Simulation summary

MACE-MPA-0 (machine-learned potential) gives B2 Fe1 Mn1 (Imm2) a bulk modulus B0 of 178 GPa.